Calculated properties

Cs$_{2}$Hg$_{3}$Se$_{4}$ (No. 72), temperature: 300 by Boltzmann equation in the hybrid HSE06 => average phonon broadening relative to mode frequency at room temperature from the BTE with the HSE06 hybrid functional 23.51 %
CuBeO2 (P42/mmc), temperature: 300 by Boltzmann equation in the hybrid HSE06 => average phonon broadening relative to mode frequency at room temperature from the BTE with the HSE06 hybrid functional 0.46 %, fractional contribution of the wave-like channel to κ$_{ph}$ at room temperature (BTE, HSE06 force constants) 0.49 %
W4SiO12 (C2/c), temperature: 300 by Boltzmann equation in the hybrid HSE06 => average phonon broadening relative to mode frequency at room temperature from the BTE with the HSE06 hybrid functional 2.46 %, fractional contribution of the wave-like channel to κ$_{ph}$ at room temperature (BTE, HSE06 force constants) 17.44 %
NiO (Fm-3m), temperature: 300 by Boltzmann equation in the hybrid HSE06 => average phonon broadening relative to mode frequency at room temperature from the BTE with the HSE06 hybrid functional 1.50 %, fractional contribution of the wave-like channel to κ$_{ph}$ at room temperature (BTE, HSE06 force constants) 0.00 %
LaLu$_{3}$Ti$_{4}$O$_{14}$ (No. 155), temperature: 300 by Boltzmann equation in the hybrid HSE06 => average phonon broadening relative to mode frequency at room temperature from the BTE with the HSE06 hybrid functional 9.58 %
dysprosium copper indium oxide DyCu₄In₃O₈ (R3̄m), temperature: 300, grain: 50 by Boltzmann equation in the hybrid HSE06 => average phonon broadening relative to mode frequency at room temperature from the BTE with the HSE06 hybrid functional 1.40 %, HSE06 mean lattice thermal conductivity κ$_{lat}$ at room temperature including boundary scattering in 50 nm grains 6.2 W m-1 K-1
Na$_{7}$Au$_{9}$S$_{8}$ (No. 5), temperature: 300 by Boltzmann equation in the hybrid HSE06 => average phonon broadening relative to mode frequency at room temperature from the BTE with the HSE06 hybrid functional 8.10 %
Cu$_{5}$ZnPt$_{2}$O$_{8}$ (No. 71), temperature: 300 by Boltzmann equation in the hybrid HSE06 => average phonon broadening relative to mode frequency at room temperature from the BTE with the HSE06 hybrid functional 1.11 %, fractional contribution of the wave-like channel to κ$_{ph}$ at room temperature (BTE, HSE06 force constants) 1.43 %
CuCrO$_{2}$ (No. 194), temperature: 300 by Boltzmann equation in the hybrid HSE06 => average phonon broadening relative to mode frequency at room temperature from the BTE with the HSE06 hybrid functional 0.58 %, fractional contribution of the wave-like channel to κ$_{ph}$ at room temperature (BTE, HSE06 force constants) 0.18 %
CsKSb (No. 62), temperature: 300 by Boltzmann equation in the hybrid HSE06 => average phonon broadening relative to mode frequency at room temperature from the BTE with the HSE06 hybrid functional 9.30 %
MgCoCr$_{4}$O$_{8}$ (No. 216), temperature: 300 by Boltzmann equation in the hybrid HSE06 => average phonon broadening relative to mode frequency at room temperature from the BTE with the HSE06 hybrid functional 0.40 %, fractional contribution of the wave-like channel to κ$_{ph}$ at room temperature (BTE, HSE06 force constants) 1.00 %
Cu3NiO4 (C2/m), temperature: 300 by Boltzmann equation in the hybrid HSE06 => average phonon broadening relative to mode frequency at room temperature from the BTE with the HSE06 hybrid functional 0.67 %, fractional contribution of the wave-like channel to κ$_{ph}$ at room temperature (BTE, HSE06 force constants) 0.47 %